At the r2SCAN level, Ca₇Mg₂N₆ [C2/m] (300 K) shows an upper cut-off frequency enclosing 50% of the integrated spectral thermal conductivity κ(ω) for 100 nm grains of 120 cm^-1 and an upper cut-off frequency enclosing 90% of the integrated spectral thermal conductivity κ(ω) for 100 nm grains of 318 cm^-1. According to r2SCAN+U, Ba₂La₂NiTe₂O₁₂ [R3̄] (600 K) has an upper cut-off frequency enclosing 50% of the integrated spectral thermal conductivity κ(ω) for 100 nm grains of 53 cm^-1 and an upper cut-off frequency enclosing 90% of the integrated spectral thermal conductivity κ(ω) for 100 nm grains of 177 cm^-1. According to r2SCAN+rVV10, SrLaAsSe [R3m] (600 K) has an upper cut-off frequency enclosing 50% of the integrated spectral thermal conductivity κ(ω) for 100 nm grains of 73 cm^-1 and an upper cut-off frequency enclosing 90% of the integrated spectral thermal conductivity κ(ω) for 100 nm grains of 113 cm^-1. According to r2SCAN, huntite-type dysprosium aluminoborate (300 K) has an upper cut-off frequency enclosing 50% of the integrated spectral thermal conductivity κ(ω) for 100 nm grains of 138 cm^-1 and an upper cut-off frequency enclosing 90% of the integrated spectral thermal conductivity κ(ω) for 100 nm grains of 325 cm^-1.